Calculated properties

Crystal & Case & Theory & Remark & Result \\
\hline
thermal atomic layer deposition of Mo on Mo(111) using Mo((CH₃)₃CN)2(N(CH₃)₂)2 followed by SiH₄ & doses: 10 Pa for 2 s then 100 Pa for 10 s, with 5 s purges & a mean-field microkinetic model on r2SCAN+rVV10//rev-vdW-DF2 (worse than guessing on published processes) & this model missed its lab check; the model has no sink for the precursor's carbon, so any that stays limits growth; no growth of Mo, with solid Si3N4 favoured; that may be false, as this functional puts deposition too far uphill & net Mo growth per cycle (100 °C) 0.00 atoms/nm²; net Mo growth per cycle (200 °C) 0.00 atoms/nm² \\
thermal ALD of MoSi2 on Si-terminated hexagonal MoSi2(10-11) from MoH2Cp2, then SiH3Cl & doses: 10 Pa for 2 s then 100 Pa for 10 s, with 5 s purges & a mean-field microkinetic model on rev-vdW-DF2 (worse than guessing on published processes) & this model missed its lab check; growth from the precursor alone may be false; the model has no sink for the precursor's carbon, so any that stays limits growth; some by-products' volatility is assumed; no growth of MoSi2; that may be false, as this functional puts deposition too far uphill & net Mo growth per cycle (100 °C) 0.00 atoms/nm²; net Si growth per cycle (100 °C) 0.00 atoms/nm² \\